Crystal  Space group  System  Theory  Remark  Result
Ti2PtAuIn2  P-6m2  -  vdW-DF  -  energy of formation -0.32 eV/atom
SrMoF6  C2/m  +1.5% biaxial strain in the (100) plane  r2SCAN  doubtful: it relaxed to a cell whose proportions differ from the given one's by over 8%  volume 14.3 Å³/atom
TiPt$_{3}$  I4/mmm  on the lattice of TiAl3  LDA  -  density of states within about 0.2 eV of the Fermi level 0.655 states/eV per atom; mean Fermi velocity 3.350 10⁵ m/s
LaNiCuZn  R3m  on the lattice of YNiCuZn  LDA  -  density of states within about 0.2 eV of the Fermi level 0.627 states/eV per atom; mean Fermi velocity 4.234 10⁵ m/s